DFT results

When Si: the Si(001) surface with 3 P and 3 H added, and 2 Si removed, structure 668bdb is calculated with PBEsol, the net change in energy since the start is -2.33 eV.